Simulation summary

crystal  method  result
⅓ As + ⅓ H + ⅓ P on Si(111) at −0.8% strain  GGA-PBEsol  grafting energy E_graft -0.167 eV per site
−3% strained Si(111) with a mixed 2:1 CH₃/I termination  GGA-PBEsol  grafting energy E_graft 0.00835 eV per site
(111) surface of diamond strained by +2% and fully terminated with equal numbers of chlorine, fluorine and hydrogen atoms  VASP (PBE)  grafting energy E_graft 0.893 eV per site; IE 6.14 eV; χ 2.13 eV